Calculated properties

1. Ti3Sn5O16 in C2, #5: HSE06 energy of mixing from TiO2 and SnO2 in the Pbcn structure 16.07 meV/atom
2. TiSn7O16 in C2, #5: r²SCAN energy of mixing from TiO2 and SnO2 in the Pbcn structure 8.457 meV/atom